First-principles data

LaMgPd2Al [P4/nmm] | r²SCAN | ρ_calc: 6.45 g cm⁻³ | formation energy with respect to competing phases: 18 meV per atom | atomisation energy per atom: 4.26 eV/atom | density of states at the Fermi level: 0.59 per eV per atom
Mg14MnIn [P-6m2] | r²SCAN | K0: 42 GPa
Si(SO4)2 [Pnnm] | HSEsol | volume per atom: 11 Å^3/atom
Ta3W12ReN24 [P-31m] | r²SCAN | ΔEf: -0.7 eV/atom
PrCuO2 [P6_3/mmc] | r²SCAN | K0: 114 GPa
B14O [R3m], (02-21) face | r²SCAN (remark: may be polar) | specific surface energy: 1.6 J/m2
B15PN16 [C2] | HSE06+D3 | total magnetic moment per atom: 0.0 μB per atom
KAgSc2O4 [P-3m1], (01-11) face | r²SCAN+rVV10 | specific surface energy: 1.0 J/m2
CsLaO2 [R-3m] | r²SCAN+rVV10 | volume per atom: 21 Å^3/atom
Mo2Os3Si [P6_3/mmc] | DFT-LDA | ΔEf: 0.1 eV/atom
InGaS3 [P3c1] | r²SCAN+rVV10 | total magnetic moment per atom: 0.0 μB per atom
Ca2BCN [Cmcm] | r²SCAN | ΔEf: -0.8 eV/atom